Simulation summary

single Ar atom inserted into amorphous WN, in one cell, at the most stable site, with nearby atoms N 2.53, N 2.57, W 2.65, N 2.73, N 2.75, W 2.82, N 2.90, W 3.25 Å away, without zero-point energy by PBEsol on rescaled r2SCAN geometries (remark: not checked against measurements; a learned potential made the glass) => lowest solution energy per atom vs. Ar gas 3.31 eV
single S atom inserted into amorphous WSi2, in one cell, at the most stable site, with nearby atoms Si 2.32, W 2.37, W 2.43, W 2.56, Si 2.58 Å away, without zero-point energy by RPBE on rescaled r2SCAN geometries (remark: not checked against measurements; a most stable site has a host atom moved to another place, and a lower one may have been missed; a learned potential made the glass) => solution energy per atom at the most stable site relative to triplet S2 gas -0.02 eV
an extra O atom in amorphous Ta4N5, in one cell, at the most stable site, with nearby atoms Ta 1.95, Ta 2.15, Ta 2.36 Å away, without zero-point energy by PBEsol on rescaled r2SCAN geometries (remark: not checked against measurements; a most stable site has a host atom moved to another place, and a lower one may have been missed; a learned potential made the glass) => solution energy per atom at the most stable site relative to triplet O2 gas -4.24 eV
single F atom inserted into amorphous WSi2, single structural model, most stable position, neighboring silicon atoms at 1.68, 2.22 and 2.74 Å, no zero-point correction by RPBE on rescaled r2SCAN geometries (remark: not checked against measurements; a cell of the glass isn't fully settled; a learned potential made the glass) => dissolution energy per atom from gaseous F2 at the most stable site -1.74 eV